Within TASK, tetragonal PICl$_6$ (space group P$\bar{4}$2$_1$m) (at 8 GPa) is found to have a theoretical minimum direct energy gap of 3.680 eV.